Calculated properties

When C14H13CuN3OS (space group P-1, #2) is calculated with r2SCAN+rVV10, the CB effective mass m_e* at 24° from the a* direction is 7.6 m_0 and the electron mass 5° off the [1−1−1] direction is 25 m_0.
When CaCoN3 (space group C2/m) is calculated with r2SCAN meta-GGA, the effective mass of electrons at an angle of 5° to the crystallographic a axis is 4.2 m_0, the electron mass parallel to the b-axis is 12 m_0 and the electron effective mass in a direction tilted 5 degrees from the perpendicular to the ab plane is 34 m_0.
When Pb2HIO6 (space group P1, #1) is calculated with r2SCAN meta-GGA, the effective mass of electrons at an angle of 11° to the crystallographic c axis is 0.96 m_0, the electron effective mass m* along a direction tilted 14° from the reciprocal axis b* is 1.1 m_0 and the CB effective mass m_e* at 9° from the a* direction is 1.3 m_0.
We ran r2SCAN meta-GGA on Zn2VO3(PO4) (space group Cm, #8) and found that its electron mass parallel to the b-axis is 5.3 m_0, its electron effective mass in a direction tilted 22 degrees from the perpendicular to the ab plane is 6.0 m_0 and its electron mass 10° off the [10−1] direction is 9.6 m_0.
We ran r2SCAN meta-GGA on Ba3Lu4O9 (space group R3) and found that its electron effective mass in the ab plane is 0.75 m_0 and its electron mass parallel to the c-axis is 0.40 m_0.
When MnSbF4 (space group I41/amd) is calculated with r2SCAN+U, the electron effective mass in the ab plane is 0.77 m_0 and the electron mass parallel to the c-axis is 10 m_0.
When NaDySeS (space group R3m, #160) is calculated with r2SCAN meta-GGA, the electron effective mass in the ab plane is 0.47 m_0 and the electron mass parallel to the c-axis is 0.71 m_0.
When Ba2HOI (space group C2/m) is calculated with r2SCAN+rVV10, the effective mass of electrons at an angle of 5° to the crystallographic c axis is 0.57 m_0, the electron mass parallel to the b-axis is 2.1 m_0 and the CB effective mass m_e* at 5° from the a* direction is 2.5 m_0.
When Na4BiInO6 (space group C2, #5) is calculated with r2SCAN meta-GGA, the effective mass of electrons at an angle of 9° to the crystallographic a axis is 0.39 m_0, the electron mass parallel to the b-axis is 0.40 m_0 and the electron effective mass in a direction tilted 9 degrees from the perpendicular to the ab plane is 0.45 m_0.
We ran r2SCAN meta-GGA on NaSc(SeO3)2 (space group Pnma, #62) and found that its electron mass parallel to the b-axis is 3.5 m_0, its electron mass parallel to the c-axis is 6.0 m_0 and its electron m* (∥ a) is 6.2 m_0.
When Na2HgF6 (space group Pnnm, #58) is calculated with r2SCAN meta-GGA, the electron mass parallel to the c-axis is 47 m_0.
We ran r2SCAN meta-GGA on Na2(SH)Br (space group P21/m, #11) and found that its electron mass 8° off the [101] direction is 0.37 m_0 and its electron mass transverse to that direction is 0.35 m_0.
When Cs2LiGeCl5 (space group Cmc21, #36) is calculated with r2SCAN+rVV10, the electron m* (∥ a) is 0.36 m_0 and the electron mass parallel to the c-axis is 5.2 m_0.
When Ag2ScCl5 (space group Cmcm) is calculated with r2SCAN+rVV10, the electron m* (∥ a) is 1.5 m_0, the electron mass parallel to the b-axis is 8.4 m_0 and the electron mass parallel to the c-axis is 24 m_0.
We ran r2SCAN+rVV10 on Tl2PdBr3Cl (space group Amm2, #38) and found that its electron mass parallel to the b-axis is 0.50 m_0, its electron mass parallel to the c-axis is 0.57 m_0 and its electron m* (∥ a) is 3.2 m_0.
We ran r2SCAN meta-GGA on LiCrHfS4 (space group Imma, #74) and found that its electron mass parallel to the b-axis is 0.32 m_0, its electron m* (∥ a) is 0.78 m_0 and its electron mass parallel to the c-axis is 2.8 m_0.